Computed values

Ba2GeSe4 (P21/m) by hybrid DFT (HSE06) => calculated bandgap 2.35 eV